DFT results

Within the Boltzmann equation for a metal (on r2SCAN's electron-phonon coupling, with PBEsol's spin-orbit correction), orthorhombic Y2Pt (Pnma) is found to have a mean free path of electrons at 300 K in r2SCAN, with any correction for spin-orbit coupling of 2.3 nm, a phonon-limited resistivity at 300 K in r2SCAN, with any correction for spin-orbit coupling of 120.17 μΩ cm, a resistivity at 300 K of a square wire 8 nm wide in r2SCAN, with any correction for spin-orbit coupling of 86.0 μΩ cm, a Drude lifetime of the electrons at 300 K of 9.1 fs, a ratio of the highest to the lowest resistivity by direction in r2SCAN, with any correction for spin-orbit coupling of 3.38 and a phonon-limited resistivity at 300 K along the best direction in r2SCAN, with any correction for spin-orbit coupling of 72.37 μΩ cm.

tetragonal BiIn4Te3 (I4/mmm) was studied in the Boltzmann equation for a metal (on r2SCAN's electron-phonon coupling, with PBEsol's spin-orbit correction), where its mean free path of electrons at 300 K in r2SCAN, with any correction for spin-orbit coupling equals 6.5 nm, its phonon-limited resistivity at 300 K equals 24.67 μΩ cm, its resistivity at 300 K of a square wire 8 nm wide in r2SCAN, with any correction for spin-orbit coupling equals 34.6 μΩ cm, its Drude lifetime of the electrons at 300 K in r2SCAN, with any correction for spin-orbit coupling equals 6.3 fs, its ratio of the highest to the lowest resistivity by direction in r2SCAN, with any correction for spin-orbit coupling equals 1.19 and its phonon-limited resistivity at 300 K along the best direction in r2SCAN, with any correction for spin-orbit coupling equals 23.35 μΩ cm.

HfZr2C3 (P-3m1) was studied in the Boltzmann equation for a metal (on r2SCAN's electron-phonon coupling, with PBEsol's spin-orbit correction), where its mean free path of electrons at 300 K in r2SCAN, with any correction for spin-orbit coupling equals 24.4 nm, its phonon-limited resistivity at 300 K equals 16.18 μΩ cm, its resistivity at 300 K of a square wire 8 nm wide in r2SCAN, with any correction for spin-orbit coupling equals 60.3 μΩ cm, its Drude lifetime of the electrons at 300 K in r2SCAN, with any correction for spin-orbit coupling equals 28.9 fs, its ratio of the highest to the lowest resistivity by direction in r2SCAN, with any correction for spin-orbit coupling equals 1.00 and its phonon-limited resistivity at 300 K along the best direction in r2SCAN, with any correction for spin-orbit coupling equals 16.16 μΩ cm.

Within phonons alone in r2SCAN, at 300 K, tetragonal Y2NiIn8 (P4/mmm) is found to have a mean free path of electrons at 300 K in r2SCAN, with any correction for spin-orbit coupling of 9.8 nm and a phonon-limited resistivity at 300 K of 17.57 μΩ cm.

Within phonons alone in r2SCAN, at 300 K, LaZnAl (C2/m) is found to have a mean free path of electrons at 300 K in r2SCAN, with any correction for spin-orbit coupling of 7.8 nm and a phonon-limited resistivity at 300 K in r2SCAN, with any correction for spin-orbit coupling of 59.34 μΩ cm.

Within phonons alone in r2SCAN, at 300 K, monoclinic TiMoS3 (P21/m) is found to have a mean free path of electrons at 300 K in r2SCAN, with any correction for spin-orbit coupling of 2.8 nm and a phonon-limited resistivity at 300 K in r2SCAN, with any correction for spin-orbit coupling of 105.43 μΩ cm.

Within the Boltzmann equation for a metal (on r2SCAN's electron-phonon coupling, with PBEsol's spin-orbit correction), tetragonal Pd8In2Po (P4/mmm) is found to have a mean free path of electrons at 300 K in r2SCAN, with any correction for spin-orbit coupling of 15.3 nm, a phonon-limited resistivity at 300 K of 26.89 μΩ cm, a resistivity at 300 K of a square wire 8 nm wide in r2SCAN, with any correction for spin-orbit coupling of 70.8 μΩ cm, a Drude lifetime of the electrons at 300 K in r2SCAN, with any correction for spin-orbit coupling of 25.0 fs, a ratio of the highest to the lowest resistivity by direction in r2SCAN, with any correction for spin-orbit coupling of 1.04 and a phonon-limited resistivity at 300 K along the best direction in r2SCAN, with any correction for spin-orbit coupling of 26.25 μΩ cm.

Within the Boltzmann equation for a metal (on r2SCAN's electron-phonon coupling, with PBEsol's spin-orbit correction), monoclinic Sc4SbTe4 (C2/m) is found to have a mean free path of electrons at 300 K in r2SCAN, with any correction for spin-orbit coupling of 9.7 nm, a phonon-limited resistivity at 300 K in r2SCAN, with any correction for spin-orbit coupling of 35.63 μΩ cm, a resistivity at 300 K of a square wire 8 nm wide in r2SCAN, with any correction for spin-orbit coupling of 62.9 μΩ cm, a Drude lifetime of the electrons at 300 K in r2SCAN, with any correction for spin-orbit coupling of 19.1 fs, a ratio of the highest to the lowest resistivity by direction of 1.56 and a phonon-limited resistivity at 300 K along the best direction of 30.37 μΩ cm.

orthorhombic MgSn2Sb2 (Cmc21) was studied in the Boltzmann equation for a metal (on r2SCAN's electron-phonon coupling, with PBEsol's spin-orbit correction), where its mean free path of electrons at 300 K in r2SCAN, with any correction for spin-orbit coupling equals 4.3 nm, its phonon-limited resistivity at 300 K in r2SCAN, with any correction for spin-orbit coupling equals 199.86 μΩ cm, its resistivity at 300 K of a square wire 8 nm wide in r2SCAN, with any correction for spin-orbit coupling equals 172.3 μΩ cm, its Drude lifetime of the electrons at 300 K in r2SCAN, with any correction for spin-orbit coupling equals 7.5 fs, its ratio of the highest to the lowest resistivity by direction in r2SCAN, with any correction for spin-orbit coupling equals 3.59 and its phonon-limited resistivity at 300 K along the best direction in r2SCAN, with any correction for spin-orbit coupling equals 127.95 μΩ cm.

Within phonons alone in r2SCAN, at 300 K, tetragonal LaRuGe (P4/nmm) is found to have a mean free path of electrons at 300 K in r2SCAN, with any correction for spin-orbit coupling of 2.4 nm and a phonon-limited resistivity at 300 K in r2SCAN, with any correction for spin-orbit coupling of 68.51 μΩ cm.

La3YO (Pm-3m) was studied in phonons alone in r2SCAN, at 300 K, where its mean free path of electrons at 300 K in r2SCAN, with any correction for spin-orbit coupling equals 4.3 nm and its phonon-limited resistivity at 300 K equals 37.61 μΩ cm.

CsAuCd2 (R3m) was studied in the Boltzmann equation for a metal (on r2SCAN's electron-phonon coupling, with PBEsol's spin-orbit correction), where its mean free path of electrons at 300 K in r2SCAN, with any correction for spin-orbit coupling equals 8.1 nm, its phonon-limited resistivity at 300 K in r2SCAN, with any correction for spin-orbit coupling equals 28.04 μΩ cm, its resistivity at 300 K of a square wire 8 nm wide in r2SCAN, with any correction for spin-orbit coupling equals 32.2 μΩ cm, its Drude lifetime of the electrons at 300 K equals 8.9 fs, its ratio of the highest to the lowest resistivity by direction in r2SCAN, with any correction for spin-orbit coupling equals 9.06 and its phonon-limited resistivity at 300 K along the best direction in r2SCAN, with any correction for spin-orbit coupling equals 19.72 μΩ cm.

Within the Boltzmann equation for a metal (on r2SCAN's electron-phonon coupling, with PBEsol's spin-orbit correction), orthorhombic RbNa3Hg4 (Pmma) is found to have a mean free path of electrons at 300 K in r2SCAN, with any correction for spin-orbit coupling of 5.5 nm, a phonon-limited resistivity at 300 K in r2SCAN, with any correction for spin-orbit coupling of 51.48 μΩ cm, a resistivity at 300 K of a square wire 8 nm wide in r2SCAN, with any correction for spin-orbit coupling of 49.3 μΩ cm, a Drude lifetime of the electrons at 300 K in r2SCAN, with any correction for spin-orbit coupling of 7.6 fs, a ratio of the highest to the lowest resistivity by direction of 2.89 and a phonon-limited resistivity at 300 K along the best direction of 33.23 μΩ cm.

Within phonons alone in r2SCAN, at 300 K, Ca3Mg4In4 (Immm) is found to have a mean free path of electrons at 300 K in r2SCAN, with any correction for spin-orbit coupling of 6.9 nm and a phonon-limited resistivity at 300 K in r2SCAN, with any correction for spin-orbit coupling of 33.14 μΩ cm.

Ti2NbSi2 (P4/mbm) was studied in phonons alone in r2SCAN, at 300 K, where its mean free path of electrons at 300 K in r2SCAN, with any correction for spin-orbit coupling equals 9.5 nm and its phonon-limited resistivity at 300 K in r2SCAN, with any correction for spin-orbit coupling equals 19.17 μΩ cm.

HfTiW4 (F-43m) was studied in the Boltzmann equation for a metal (on r2SCAN's electron-phonon coupling, with PBEsol's spin-orbit correction), where its mean free path of electrons at 300 K in r2SCAN, with any correction for spin-orbit coupling equals 17.0 nm, its phonon-limited resistivity at 300 K equals 11.04 μΩ cm, its resistivity at 300 K of a square wire 8 nm wide in r2SCAN, with any correction for spin-orbit coupling equals 30.7 μΩ cm, its Drude lifetime of the electrons at 300 K in r2SCAN, with any correction for spin-orbit coupling equals 21.5 fs, its ratio of the highest to the lowest resistivity by direction in r2SCAN, with any correction for spin-orbit coupling equals 1.00 and its phonon-limited resistivity at 300 K along the best direction in r2SCAN, with any correction for spin-orbit coupling equals 11.04 μΩ cm.